Simulation summary

magnesium tin oxide (MgSnO₃) [R3m, No. 160]
functional: r²SCAN
theoretical direct band gap: 2.597 eV

RhCuAl intermetallic [Fmmm, No. 69]
functional: PBE
theoretical density: 7.589 g/cm³
⟨d_NN⟩: 2.517 Å
unit-cell parameter b: 7.288 Å
unit-cell parameter c: 9.467 Å
average distance from the Rh site to its 9 nearest neighbors: 2.676 Å

Ge₃Si₂ [R3m, No. 160], (0001) plane strained biaxially by -1.6%
functional: GFN1-xTB (tight binding)
E(ε) − E(0): 6.094 meV per atom
average of the two in-plane principal stresses (tension taken as positive): -2.669 GPa

PtAl₃ intermetallic [R3̄m, No. 166]
functional: r²SCAN
theoretical density: 7.362 g/cm³
⟨d_NN⟩: 2.639 Å
lattice parameter along the a axis: 2.942 Å
unit-cell parameter c: 24.91 Å
average distance from the Pt site to its 6 nearest neighbors: 2.594 Å